First-principles data

compound & system & functional & remark & result \\
\hline
H–Si(110) (every top-layer Si singly H-terminated) & reaction Ru(tmm)(CO)3 → Ru(tmm)(CO)2* + CO (Ru(tmm)(CO)3 = tricarbonyl(trimethylenemethane)ruthenium), 1.25 nm² supercell & rev-vdW-DF2//r2SCAN+rVV10 & not checked against measurements & reaction energy (from the separated reactants to the adsorbed products) 0.63 eV; reaction energy (from the separated reactants to the separated products) 0.77 eV; desorption energy of the gaseous product 0.14 eV \\
hydroxylated wurtzite ZnO(0001), with 5.6 bridging OH per nm² & reaction Hf(NMe2)4 → Hf(NMe2)3* + NMe2* (Hf(NMe2)4 = tetrakis(dimethylamido)hafnium) at a full inhibitor layer of (dimethylamino)trimethylsilane (bound by SiMe3(NMe2) + H* → SiC3H9* + C2H7N; 2.8 per nm²), less one molecule per cell,, 1.44 nm² cell, gas at 10 Pa & transition-state theory on HSE06-D3(BJ)//r2SCAN+rVV10 & not checked against measurements; a lower path may exist; a surface atom is drawn up, over an unknown barrier; from a constrained structure, not a true saddle; the polar slab has an unscreened field; the top may be a constrained point on the way into the layer; with estimated vibrations & log10 of the rate constant of the reaction from the adsorbed state in s⁻¹ (250 °C) -2.8 \\
amorphous HfO2 surface bearing 6.7 OH groups per nm² & reaction Hf(NMe2)4 → HfC8H24N4(H)* (in which the surface's O-H bond parts, with what it took from the surface in brackets; Hf(NMe2)4 = tetrakis(dimethylamido)hafnium) at a full inhibitor layer of pinacolborane (bound by HBpin + H* → BC6H12O2* + H2; 3.3 per nm²), 1.19 nm² supercell & r2SCAN+rVV10 & not checked against measurements; one patch of a glass that a learned potential made & reaction energy (from the separated reactants to the adsorbed products) 1.26 eV \\
clean copper (111) surface & bis(ethylcyclopentadienyl)ruthenium adsorbed on a full inhibitor layer of thiophene (bound by thiophene → C4H3S* + ½ H2; 4.7 per nm²), 10 Pa gas pressure, 1.48 nm² cell & transition-state theory on rev-vdW-DF2//r2SCAN+rVV10 & not checked against measurements; with estimated vibrations & log10 of the equilibrium fractional coverage by the intact molecule, ignoring reactions (250 °C) -8.8 \\
clean tungsten (110) surface & reaction C6H9* + H2 → BuCCH + H* at a full inhibitor layer of 1-hexyne (bound by BuCCH → C6H9* + ½ H2; 5.4 per nm²), 10 Pa gas pressure, 1.48 nm² cell & transition-state theory on r2SCAN+rVV10 & this method missed its lab check on layers' densities and losses; a barrierless path may exist; a higher saddle may lie on the way; a lower path may exist; the loss may only thin the layer; the saddle may be that of another motion & log10 of the net rate per site in s⁻¹, ignoring competing reactions (150 °C) -29.1; log10 of the net rate per site in s⁻¹, ignoring competing reactions (250 °C) -19.6; log10 of the net rate per site in s⁻¹, ignoring competing reactions (350 °C) -13.7; log10 of the net rate per site in s⁻¹, ignoring competing reactions (450 °C) -10.4 \\
clean rhodium (111) surface & reaction Ru(EtCp)2 → C14H17Ru* + H* (by C-H scission; Ru(EtCp)2 = bis(ethylcyclopentadienyl)ruthenium) at a full inhibitor layer of butanethiol (bound by BuSH → C4H9S* + ½ H2; 7.0 per nm²), 10 Pa gas pressure, 0.99 nm² cell & transition-state theory on rev-vdW-DF2//r2SCAN+rVV10 & not checked against measurements; a surface atom is drawn up, over an unknown barrier; from a constrained structure, not a true saddle; its electronic state is in doubt; r2SCAN+rVV10's magnetism here may be an artefact; the final products' energy is unknown; with estimated vibrations & log10 of the net rate per site in s⁻¹, ignoring competing reactions (150 °C) -57.1; log10 of the net rate per site in s⁻¹, ignoring competing reactions (250 °C) -46.5; log10 of the net rate per site in s⁻¹, ignoring competing reactions (350 °C) -39.2 \\
clean ruthenium (0001) surface & reaction SiH(NMe2)3 → Si(NMe2)3* + H* (SiH(NMe2)3 = tris(dimethylamino)silane) at a full inhibitor layer of butanethiol (bound by BuSH → C4H9S* + ½ H2; 5.7 per nm²), less one molecule per cell,, 1.57 nm² supercell & optB88-vdW//r2SCAN+rVV10 & not checked against measurements; a higher saddle may lie on the way & transition-state energy (relative to the separated reactants) 2.25 eV; activation barrier (from the adsorbed state) 3.07 eV \\
clean cobalt (0001) surface & reaction Hf(NEtMe)4 → C12H31HfN4* + H* (by C-H scission; Hf(NEtMe)4 = tetrakis(ethylmethylamido)hafnium), 1.47 nm² supercell & optB88-vdW//r2SCAN+rVV10 & r2SCAN+rVV10 missed its lab check on barriers & activation barrier (from the adsorbed state) 0.67 eV; transition-state energy (relative to the separated reactants) -1.61 eV \\